Computed values

When the etch step (*Ge)2GeBr2 + HF(g) → (*Ge)GeBr2F + *GeH (HF breaking the Ge-Ge back bond; once the site has reacted with 1 Br2) on (2×1) Ge(100) with one bromine atom chemisorbed on each atom of the surface dimers (simulation cell of 1.28 nm²) is calculated with rev-vdW-DF2//r²SCAN+rVV10 (remark: r2SCAN+rVV10 missed its lab check on barriers; a barrierless path may exist; a higher saddle may lie on the way; a ligand bridges two atoms, which the equation doesn't show; includes the strain of a crowded layer; other bonds change too; the saddle covers only a later part of the step; the saddle covers only part of the step), the backward activation energy Ea,b is 0.45 eV.

We ran scalar-relativistic PBE0 on an isolated pair of neutral N and Pb atoms (lowest electronic state found, relative to the separate atoms) (remark: not checked against measurements; lacks spin-orbit coupling, which matters here) and found that its two-body interaction energy at 1.4 Å separation is 7.608 eV, its two-body interaction energy at 1.5 Å separation is 3.137 eV, its two-body interaction energy at 1.6 Å separation is 0.456 eV, its two-body interaction energy at 1.8 Å separation is -1.795 eV and its two-body interaction energy at 2 Å separation is -2.206 eV.

When HF2⁻ attack on cluster-modeled low-k organosilicate (SiF3-CH3) in water with Si-C bond rupture (1 M etchant, 4 more waters treated explicitly, associative channel) is calculated with ωB97M-V/C-PCM//B3LYP-D4 (remark: this method missed its lab check), the Gibbs free energy of the reactant complex relative to the separated reactants at 25 °C is 35.2 kJ mol⁻¹, the ΔG‡(TS1) vs. separated reactants (Si–F formation, 25 °C) is 37.5 kJ mol⁻¹, the ΔG(INT1, adduct) at 25 °C relative to separated reactants is 3.0 kJ mol⁻¹, the Gibbs free energy of TS2 (Si–F bond formation with H transfer) relative to the separated reactants at 25 °C is 29.1 kJ mol⁻¹, the relative Gibbs energy of the adduct INT2 (25 °C, separated reactants as zero) is 33.0 kJ mol⁻¹ and the Gibbs energy of the third transition state relative to the separated reactants (Si-C breaks and 3 H transfers, 25 °C) is 113.1 kJ/mol.

We ran DFT (LDA) on Gd-substituted anatase TiO2 with 2 Gd on the Ti sublattice and 1 vacancy on the O sublattice per 16 f.u. (most stable of the configurations tested, unstressed P1 structure, axes as in ideal anatase with a ≤ b, single-domain constant-strain values at 0 K) (remark: the same calculation in r2SCAN+rVV10 missed its lab check; the anatase cell is probably only metastable; the cell is polar, so this may be a frozen ferroelectric's response) and found that its lowest principal value of the static dielectric constant κ is 20.6, its intermediate principal component of the diagonalized static dielectric tensor is 37.7 and its largest principal static dielectric constant is 64.7.

When titanium disilicide (space group Fddd, no. 70) (structure type C54, axis convention c > a > b, tensile axis [001], other σij = 0) is calculated with DFT (r2SCAN), the relative change in volume ΔV/V0 under 1% tensile strain is 0.7 %, the relative change in volume ΔV/V0 under 2.5% tensile strain is 1.8 %, the relative change in volume ΔV/V0 under 5% tensile strain is 3.5 % and the relative change in volume ΔV/V0 under 7.5% tensile strain is 5.4 %.

We ran optB88-vdW//r²SCAN+rVV10 on an inhibitor layer of (dimethylamino)trimethylsilane (bound by SiMe3(NMe2) → SiC5H14N* + H*) on adsorbate-free (111) surface of CoSi2 whose outermost trilayer is Si-Co-Si (A = 1.10 nm² per cell) (remark: r2SCAN+rVV10 missed its lab check on layers' densities and losses) and found that its maximum coverage before sites run out or added molecules gain over 0.6 eV less than the first is 2.7 molecules per nm².

We ran r²SCAN+rVV10 on one H2 molecule on free-standing graphene with a six-atom hole (one ring) whose 6 rim atoms are replaced by O (at the transition state for passing through) and found that its aperture expansion (mean in-plane nearest-neighbor displacement away from the guest) is 0.00 Å, its maximum displacement magnitude u_max among sheet atoms is 0.00 Å, its ΔE_def of the membrane is 0.00 eV and its net spin magnetisation is 0.00 Bohr magnetons.

When Zr on Si's site next to interstitial H in alpha-quartz SiO2 (space group P3221) (charge 0, spin 1/2, about C1 symmetry, nucleus: O with 2 Si at 1.61 to 1.62 Å, 3.36 Å from the atom with the most spin) is calculated with r²SCAN on HSE06 geometries (remark: this charge is never the stable one), the nuclear quadrupole coupling constant of ¹⁷O is -5.16 MHz and the Voronoi spin population of the atom is 0.035 electrons.

When decomposition of surface-bound cyclo[CH(SiH)CHCHCHCH] to surface cyclopentadienyl and surface SiH on TaSi2(10-12) terminated by Si is calculated with RPBE//rev-vdW-DF2 (remark: not checked against measurements), the ΔEr (each adsorbed species calculated separately) is -0.02 eV.

We ran DFT (r2SCAN) on W substituting for Ru at the Σ3 (112)[1-10] symmetric tilt grain boundary in RuAl with the CsCl structure (lowest-energy site, one solute atom per 0.87 nm²) (remark: the host has moments that may be an artifact) and found that its distance from the W solute to the nearest Ru atom is 2.39 Å, its distance from the W solute to the nearest Al atom is 2.62 Å, its Bader charge of the W solute is -0.24 e and its Voronoi volume VV of solute W is 14.4 Å^3.

When the second transition state in the aqueous cleavage of the Si-O bond of SiF3-OB(OH)3⁻ (a cluster model of borosilicate glass) by F⁻ (3 further explicit waters, etchant at 1 mol/L, associative path; at this point: Si-O forms) is calculated with ωB97M-V/SMD//B3LYP-D4 (remark: continuum solvation is poor at so high a charge), the Si-O Wiberg bond order (bond to the leaving group) is 0.69, the q_IAO(central Si) is 2.00 e, the intrinsic atomic orbital (IAO) charge of the departing oxygen is -0.91 e and the Wiberg bond order of the Si–O bond being formed is 0.10.

When a Zn atom (with a share of the trapped electrons; neighbours O at 2.00, 2.02 and 2.14 Å; nearest metal Ga at 2.45 Å; 2.73 Å from the defect) at interstitial H (charge -1; as a hydroxyl; nearest metals Ga at 2.5 Å, Ga at 2.6 Å, Ga at 2.6 Å, Ga at 2.6 Å and In at 2.6 Å) in non-crystalline In–Ga–Zn oxide with [In]:[Ga]:[Zn] = 1:2:1 is calculated with DFT (r2SCAN) (remark: a learned potential made the glass; metals trap two of the electrons, and in HSE06 such forms are almost never as stable as charge +1), the change in s-orbital occupation in the atomic sphere relative to the same atom in the defect-free structure is 0.11.